First-principles data

At the r2SCAN meta-GGA level, a neutral tellurium monovacancy (V_Te) (site 2 of 2) in Zn2STe [#160] (32-atom cell) shows a mean outward NN displacement Δr around the defect of -0.322 angstrom and a maximum host-atom displacement of 0.592 angstrom.

According to BEEF-vdW, phosphorus on the silicon site (P_Si) in Ca3SiO [#221] (1 in 7) (remark: doubtful: it includes the strain energy of another functional's geometry) has a ΔE_sub of -0.7 eV.

At the r2SCAN meta-GGA level, a neutral cadmium antisite on the zinc site (Cd_Zn) (site 3 of 5) in Zn5CdMg2O8 [#156] (64-atom cell, from the pure elements) shows an energy of formation of 1.1 eV.

According to DFT (PBEsol), MnScS2 [#123] has a near-Fermi-level density of states (DOS, window half-width ≈ 0.4 eV) of 0.491 states/eV per atom, a spin polarization around the Fermi energy of -38.51 %, a G_Hill of 45.76 GPa, an E_VRH of 115.9 GPa, a largest on-site spin moment of 3.954 μB and an energy of mixing ΔE_mix (reference states: ScS and MnS, both in space group Fm-3m) of -13.48 meV/atom.